With r²SCAN with half a core hole, we obtain for an O atom (of a hydroxyl; neighbours Ga at 1.89 Å (which has 4 O), In at 2.17 Å (5 O); H at 0.977 Å; 0.98 Å from the defect) at interstitial H (charge +1; as a hydroxyl; nearest metals Ga at 2.5 Å, Ga at 2.7 Å, In at 2.8 Å, Ga at 3.3 Å and Ga at 3.9 Å) in amorphous InGaZnO4 of low density (4.75 g/cm³) (1 eV broadening, energy scale calibrated to ZnO's measured peak) (remark: such values missed their lab check; a learned potential made the glass; includes a lasting rearrangement of the glass) an O K-edge XANES onset energy at σ = 0.25 Mb of 533.63 eV, an O K-edge absorption centroid position in the 528–548 eV window of 540.32 eV, an O K-edge NEXAFS peak position (1st of 2) of 539.8 eV and an absorption peak position E_peak at the O K edge (peak 2 of 2) of 546.4 eV.